Within rVV10, SnPdSe<sub>4</sub> in C2/m, no. 12 (initial space group P-1) is found to have a volume of 24 Å³ per atom.
Within PET-OMat-S (machine-learned potential), Cd4MgIn3 in R-3m is found to have a volume of 25 Å³ per atom.
Within r2SCAN+D3(BJ), C<sub>22</sub>H<sub>2</sub>F<sub>10</sub>O<sub>2</sub>S<sub>3</sub> in P-1, no. 2 (remark: doubtful: it includes the strain energy of another functional's geometry) is found to have an enthalpy of formation of -0.5 eV per atom.
C<sub>10</sub>H<sub>7</sub>Sb<sub>3</sub> in P-1, no. 2 was studied in HISS, where its calculated energy band gap equals 1.1 eV.